Q: What does rVV10 give for ordered Mg₀.₈Hg₀.₂S₀.₂Te₀.₈ [No. 160] (lattice parameters set to Cd₄HgSTe₄ values)?
A: The calculated lowest direct bandgap is 0.468 eV.